First-principles data

formula	space group	functional	result
C3H9SBr	P21/m	r2SCAN+rVV10	number of 2p electrons per carbon atom in filled states 3.4; number of 1s electrons per hydrogen atom in filled states 0.6; H 1s-band center vs. VBM (occupied states) -5.37 eV; number of 3p electrons per sulfur atom in filled states 3.6; number of 4p electrons per bromine atom in filled states 5.8; Br 4p-band center vs. VBM (occupied states) -0.19 eV
Mn3Cr2V(PO4)6	P1	r2SCAN+U	number of 3d electrons per manganese atom in filled states 5.0; Mn 3d-band center vs. VBM (occupied states) -3.67 eV; number of 3d electrons per chromium atom in filled states 4.0; Cr 3d-band center vs. VBM (occupied states) -4.02 eV; number of 3d electrons per vanadium atom in filled states 2.9; V 3d-band center vs. VBM (occupied states) -4.34 eV
rhombohedral Al6CuLa2Si4	R-3m, No. 166	r²SCAN	number of 3p electrons per aluminum atom in filled states 2.0; centroid of the occupied Al 3p PDOS (EF = 0) -4.31 eV; number of 3p electrons per silicon atom in filled states 3.1; centroid of the occupied Si 3p PDOS (EF = 0) -3.20 eV
La2Ni15Cu2	R-3m	r²SCAN	number of 5d electrons per lanthanum atom in filled states 2.5; centroid of the occupied La 5d PDOS (EF = 0) -2.92 eV; number of 4f electrons per lanthanum atom in filled states 0.2; centroid of the occupied La 4f PDOS (EF = 0) -1.89 eV; number of 3d electrons per nickel atom in filled states 8.8; centroid of the occupied Ni 3d PDOS (EF = 0) -2.00 eV
4H-Se2Sn	-	r2SCAN+rVV10	number of 5s electrons per tin atom in filled states 1.3; Sn 5s-band center vs. VBM (occupied states) -7.38 eV; number of 5p electrons per tin atom in filled states 2.1; number of 4p electrons per selenium atom in filled states 4.4; Se 4p-band center vs. VBM (occupied states) -1.96 eV
cubic GaPdSi	F-43m, No. 216	r²SCAN	number of 4d electrons per palladium atom in filled states 9.2; centroid of the occupied Pd 4d PDOS (EF = 0) -4.41 eV; number of 4s electrons per gallium atom in filled states 1.1; centroid of the occupied Ga 4s PDOS (EF = 0) -6.77 eV; number of 4p electrons per gallium atom in filled states 2.0; centroid of the occupied Ga 4p PDOS (EF = 0) -4.11 eV
monoclinic CMo2Si2Y2	C2/m, No. 12	r²SCAN	number of 4d electrons per yttrium atom in filled states 2.0; number of 4d electrons per molybdenum atom in filled states 5.3; centroid of the occupied Mo 4d PDOS (EF = 0) -2.65 eV; number of 3p electrons per silicon atom in filled states 2.9; centroid of the occupied Si 3p PDOS (EF = 0) -3.13 eV; number of 2p electrons per carbon atom in filled states 3.2
rhombohedral InLa2Y2	R-3m, No. 166	r²SCAN	number of 5d electrons per lanthanum atom in filled states 2.2; centroid of the occupied La 5d PDOS (EF = 0) -1.04 eV; number of 4f electrons per lanthanum atom in filled states 0.1; centroid of the occupied La 4f PDOS (EF = 0) -0.61 eV; number of 4d electrons per yttrium atom in filled states 1.9; centroid of the occupied Y 4d PDOS (EF = 0) -0.81 eV
tetragonal Ga7La2Rh	P-4m2, No. 115	r²SCAN	number of 5d electrons per lanthanum atom in filled states 2.1; centroid of the occupied La 5d PDOS (EF = 0) -2.52 eV; number of 4f electrons per lanthanum atom in filled states 0.2; centroid of the occupied La 4f PDOS (EF = 0) -1.63 eV; number of 4d electrons per rhodium atom in filled states 8.4; centroid of the occupied Rh 4d PDOS (EF = 0) -2.14 eV
Sc2NiP	Amm2	r²SCAN	number of 3d electrons per scandium atom in filled states 1.9; centroid of the occupied Sc 3d PDOS (EF = 0) -2.32 eV; number of 3d electrons per nickel atom in filled states 8.9; centroid of the occupied Ni 3d PDOS (EF = 0) -2.24 eV; number of 3p electrons per phosphorus atom in filled states 4.1; centroid of the occupied P 3p PDOS (EF = 0) -4.12 eV
LiSn(CO3)(PO4)	P21/m	r²SCAN	number of 5s electrons per tin atom in filled states 0.6; Sn 5s-band center vs. VBM (occupied states) -7.93 eV; number of 5p electrons per tin atom in filled states 0.9; Sn 5p-band center vs. VBM (occupied states) -5.60 eV; number of 2p electrons per carbon atom in filled states 1.4; C 2p-band center vs. VBM (occupied states) -5.22 eV
monoclinic NaFeCmWO6	P21, No. 4	r2SCAN+U	number of 5d electrons per tungsten atom in filled states 3.0; W 5d-band center vs. VBM (occupied states) -5.97 eV; number of 2p electrons per oxygen atom in filled states 5.0; O 2p-band center vs. VBM (occupied states) -4.10 eV
rhombohedral Na3S8Sc3Te	R-3m, No. 166	r²SCAN	number of 3d electrons per scandium atom in filled states 1.6; number of 5s electrons per tellurium atom in filled states 1.9; Te 5s-band center vs. VBM (occupied states) -11.03 eV; number of 5p electrons per tellurium atom in filled states 2.9; number of 3p electrons per sulfur atom in filled states 4.9; S 3p-band center vs. VBM (occupied states) -2.36 eV
triclinic C26H22Br2N2O2	P-1, No. 2	r2SCAN+rVV10	number of 2p electrons per nitrogen atom in filled states 2.9; N 2p-band center vs. VBM (occupied states) -6.54 eV; number of 4p electrons per bromine atom in filled states 5.7; Br 4p-band center vs. VBM (occupied states) -0.44 eV
trigonal AgAu2BaZn2	P-3m1, No. 164	r²SCAN	number of 5p electrons per barium atom in filled states 6.0; centroid of the occupied Ba 5p PDOS (EF = 0) -13.85 eV; number of 4d electrons per silver atom in filled states 9.9; centroid of the occupied Ag 4d PDOS (EF = 0) -4.88 eV; number of 5d electrons per gold atom in filled states 9.8; centroid of the occupied Au 5d PDOS (EF = 0) -4.79 eV
MnCuAl	P4/nmm	r²SCAN	number of 3d electrons per manganese atom in filled states 5.7; centroid of the occupied Mn 3d PDOS (EF = 0) -2.90 eV; number of 3d electrons per copper atom in filled states 9.7; centroid of the occupied Cu 3d PDOS (EF = 0) -3.66 eV; number of 3p electrons per aluminum atom in filled states 2.7; centroid of the occupied Al 3p PDOS (EF = 0) -4.01 eV
cubic O12Sb5Sm3	I-43m, No. 217	r²SCAN	number of 5d electrons per samarium atom in filled states 1.2; Sm 5d-band center vs. VBM (occupied states) -3.23 eV; number of 5s electrons per antimony atom in filled states 1.5; Sb 5s-band center vs. VBM (occupied states) -5.98 eV; number of 5p electrons per antimony atom in filled states 1.6; Sb 5p-band center vs. VBM (occupied states) -3.26 eV
marcasite-type RuSb2	Pnnm	r²SCAN	number of 4d electrons per ruthenium atom in filled states 7.6; Ru 4d-band center vs. VBM (occupied states) -2.23 eV; number of 5s electrons per antimony atom in filled states 1.6; Sb 5s-band center vs. VBM (occupied states) -9.33 eV; number of 5p electrons per antimony atom in filled states 3.2; Sb 5p-band center vs. VBM (occupied states) -3.15 eV
triclinic C9H10N4S2	P-1, No. 2	r2SCAN+rVV10	number of 3p electrons per sulfur atom in filled states 3.8; S 3p-band center vs. VBM (occupied states) -4.13 eV
MgTiRhIn	P4mm	r²SCAN	number of 5p electrons per indium atom in filled states 2.7; centroid of the occupied In 5p PDOS (EF = 0) -3.23 eV
trigonal BiMn2O6	P-31m, No. 162	r2SCAN+U	number of 2p electrons per oxygen atom in filled states 4.9; O 2p-band center vs. VBM (occupied states) -3.30 eV
tetragonal Ca2Ga3Pt4Sn	P-4m2, No. 115	r²SCAN	number of 5d electrons per platinum atom in filled states 9.1; centroid of the occupied Pt 5d PDOS (EF = 0) -3.66 eV; number of 4s electrons per gallium atom in filled states 1.3; centroid of the occupied Ga 4s PDOS (EF = 0) -6.84 eV; number of 4p electrons per gallium atom in filled states 2.4; centroid of the occupied Ga 4p PDOS (EF = 0) -3.53 eV
cubic AgPdTe	F-43m, No. 216	r²SCAN	number of 5p electrons per tellurium atom in filled states 4.3; centroid of the occupied Te 5p PDOS (EF = 0) -3.70 eV
hexagonal B2Ir3Na	P6/mmm, No. 191	r²SCAN	number of 5d electrons per iridium atom in filled states 7.9; centroid of the occupied Ir 5d PDOS (EF = 0) -2.99 eV; number of 2p electrons per boron atom in filled states 2.5; centroid of the occupied B 2p PDOS (EF = 0) -4.74 eV